At the r2SCAN+SOC level, Cu substituting for Zn in Sr4Zn in I4/mmm (1 in 5) shows a substitution energy of 0.61 eV.